Compound, Symmetry, System, Method, Remark, Result
ordered Ga0.25Al0.75P, "P-43m, cubic", "bismuth substitutional on gallium, atomically ordered alloy", G0W0 from r2SCAN + r2SCAN relaxation energies, "spin-orbit coupling matters here, and is left out; not converged with the cell's size; not checked against measurements", E(2+/1+) - E_VBM 0.71 eV; E(1+/0) - E_VBM 1.29 eV
the reaction HCOOH* → COOH* + H* on Ru(0001) precovered with 11.8 F per nm², -, 1.02 nm² cell, harmonic transition-state theory on r2SCAN+rVV10//rev-vdW-DF2, the same calculation in rev-vdW-DF2 missed its lab check on clean surfaces' barriers, "log10 of the rate constant of the forward reaction in s⁻¹ at 200 °C -2.2; log10 of the rate constant of the forward reaction in s⁻¹ at 300 °C 0.2; log10 of the rate constant of the forward reaction in s⁻¹ at 400 °C 2.0; 300 °C reverse rate constant per site at unit coverages, log10(k/s⁻¹) 10.4"
"GaN:Be,Si (12.5 and 12.5 cat%, respectively), layered hexagonal structure with the layers fixed flat", -, "cell and ions relaxed to zero stress, single Ga36Be6Si6N48 SQS cell", PBEsol, not checked against measurements, energy referenced to the wurtzite polymorph 440.8 meV per formula unit
amorphous Al2O3 with a surface OH density of 7.2 nm⁻², -, "F atom (in F5W; bonded to W; accepting 2 H bonds from O; one of 4 alike) of the adsorbed product of the step O-H* + WF6 → O-WF5* + HF, surface coverage 0.90 nm⁻²", HSE06 ΔSCF on r2SCAN+rVV10 geometries, "not checked against measurements; one small patch, and a learned potential made the glass; the surface is metastable, as it has a lower form; the product may have lower forms", chemical shift ΔEb of the fluorine 1s binding energy relative to fluorine bonded to tungsten in WF6 vapour -2.47 eV